First-principles data

Formula, Space group, Functional, Shear modulus [GPa], Young's modulus [GPa], Poisson ratio, Density [g/cm³], Hydrostatic bulk modulus [GPa], Universal anisotropy index
FeScSi2Ti, "C2/m, monoclinic", DFT (r2SCAN), 91.7, 220, 0.20, 4.51, 123, 0.10